First-principles data

Task: estimate the PBEsol result for randomly placed Ti atoms on Al sites in IrAl (space group Pm-3m) (2.8 per 100 lattice sites, or 6% of the Al sites).
Answer: typical nearest-neighbor distance d(Ti–Ti) 4.42 angstrom, typical interatomic distance from titanium to the closest aluminum atom 2.99 angstrom, typical interatomic distance from titanium to the closest iridium atom 2.60 angstrom, typical nearest-neighbor distance d(Al–Al) 2.99 angstrom, typical interatomic distance from aluminum to the closest iridium atom 2.59 angstrom and typical nearest-neighbor distance d(Ir–Ir) 2.99 angstrom